Computed values

a single Al adatom on Zn(0001) by PBEsol (remark: the same calculation in r2SCAN+rVV10 missed its lab check on metal adatoms) => ΔE_ads from the free atom (negative = exothermic) -2.268 eV
Al(CH3)2Cp(ads) → Al(CH3)Cp(ads) + CH3(ads) on CoAl(110) with mixed Al/Co termination by harmonic transition-state theory on rev-vdW-DF2 (remark: this method missed its lab check on barriers; an adsorbate's ring lies on the surface, and has nearly left its metal; no saddle, as the path falls straight to the products) => log10 kf(200 °C) in s⁻¹ 13.0, log10 kf(300 °C) in s⁻¹ 13.1, log10 kf(400 °C) in s⁻¹ 13.1, lg(k_rev/s⁻¹) at 300 °C, site-normalised, unit coverages 0.7